First-principles data

| compound | system | method | remark | log10 of the rate constant from the adsorbed state in s⁻¹ at 250 °C |
|---|---|---|---|---|
| clean Ru(0001) | reaction [C4H11O3Si]* + HfCl4 → Cl* + [C4H11O3Si]HfCl3* at a full inhibitor layer of butyltrihydroxysilane (bound by Si(nBu)(OH)3 → SiC4H11O3* + ½ H2; 5.1 per nm²), less one molecule per cell,, 1.57 nm² surface unit cell, gas-phase pressure of 10 Pa | transition-state theory on rev-vdW-DF2//r2SCAN+rVV10 | not checked against measurements; a higher saddle may lie on the way; from a constrained structure, not a true saddle; the reference layer relaxed to a lower form; the top may be a constrained point on the way into the layer; with estimated vibrations | 4.2 |
| amorphous SiO2 with 4.1 OH/nm² | reaction AlHMe2 → AlC2H6* + H* (AlHMe2 = hydridodimethylaluminium) at a full inhibitor layer of (dimethylamino)trimethylsilane (bound by SiMe3(NMe2) + H* → SiC3H9* + C2H7N; 2.8 per nm²), less one molecule per cell,, 1.45 nm² surface unit cell, gas-phase pressure of 10 Pa | transition-state theory on HSE06-D3(BJ)//r2SCAN+rVV10 | not checked against measurements; one patch of a glass that a learned potential made; the slab has a lower form; with estimated vibrations | 4.9 |
| amorphous HfO2 with 6.7 OH/nm² | reaction [C6H5FN]* + HfCl4 → Cl* + [C6H5FN]HfCl3 at a full inhibitor layer of FC6H4NH2 (bound by FC6H4NH2 + OH* → C6H5NF* + H2O; 3.3 per nm²), less one molecule per cell,, 1.19 nm² surface unit cell, gas-phase pressure of 10 Pa | transition-state theory on HSE06-D3(BJ)//r2SCAN+rVV10 | not checked against measurements; from a constrained structure, not a true saddle; one patch of a glass that a learned potential made; with estimated vibrations | -3.6 |
| clean W(110) | reaction Si(OH)(OtBu)3 → Si(OH)(OtBu)2* + OtBu* (Si(OH)(OtBu)3 = tris(tert-butoxy)(hydroxy)silane) at a full inhibitor layer of (dimethylamino)trimethylsilane (bound by SiMe3(NMe2) → SiC5H14N* + ½ H2; 2.0 per nm²), less one molecule per cell,, 1.48 nm² surface unit cell, gas-phase pressure of 10 Pa | transition-state theory on rev-vdW-DF2//r2SCAN+rVV10 | not checked against measurements; an unconfirmed saddle; with estimated vibrations | -9.2 |